First-principles data

When a Rb-for-Ba substitution in In4Ag3Ba (P4/mmm) (substituted fraction x = 1/4) is calculated with PBEsol, the substitution energy is 1.60 eV.
We ran r2SCAN+rVV10 on a Sb-for-S substitution (site 1 of 3) in Zn4Cd2S3Se3 (P3m1) (substituted fraction x = 1/12) and found that its substitution energy is 2.75 eV.